Calculations on thermal ALD of CoSi2 on Co/Si-terminated CoSi2(110) from Co(iPr-amd)2, then Si2Cl6, then H2 (doses: 10 Pa for 2 s then 100 Pa for 10 s then 100 Pa for 10 s, with 5 s purges, iPr-amd: N,N'-diisopropylacetamidinate) with a mean-field microkinetic model on optB88-vdW//rev-vdW-DF2 (worse than guessing on published processes) (remark: this model missed its lab check; the precursor already loosens a ligand as it lands; the model has no sink for the precursor's carbon, so any that stays limits growth; no growth of CoSi2, with solid Si3N4 favoured; that may be false, as this functional puts deposition too far uphill; not yet steady) yield a net number of Co atoms deposited per unit area per cycle at 200 °C of 0.00 atoms/nm² and a net number of Si atoms deposited per unit area per cycle at 200 °C of 0.0099 atoms/nm². With a mean-field microkinetic model on optB88-vdW//rev-vdW-DF2 (worse than guessing on published processes), we obtain for thermal ALD of CoSi from sequential [Co(iPr-amd)2] and then Si2H6 pulses on mixed Co/Si-terminated CoSi(100) (doses: 10 Pa for 2 s then 100 Pa for 10 s, with 5 s purges, iPr-amd: N,N'-diisopropylacetamidinate) (remark: this model missed its lab check; growth from the precursor alone may be false; the precursor already loosens a ligand as it lands; the model has no sink for the precursor's carbon, so any that stays limits growth; no growth of CoSi, with solid Si3N4 favoured; that may be false, as this functional puts deposition too far uphill) a net number of Co atoms deposited per unit area per cycle at 100 °C of 0.00 atoms/nm², a net number of Si atoms deposited per unit area per cycle at 100 °C of 0.00 atoms/nm², a net number of Co atoms deposited per unit area per cycle at 200 °C of 0.00 atoms/nm² and a net number of Si atoms deposited per unit area per cycle at 200 °C of 0.0082 atoms/nm².